Computed values

According to PET-OMat-S+D3(BJ) (machine-learned potential), In3GaTeSe3 (R3m) (under uniaxial strain of -1.6% in the [11-20] direction) has a volume per atom of 29.2 Å³ per atom.